Calculated properties

Crystal & Symmetry & System & Functional & Calculated minimum vertical band gap [eV] \\
\hline
cubic perovskite CsCaCl3 & Pm-3m & -3% biaxial strain in the (110) plane & LDA & 5.176 \\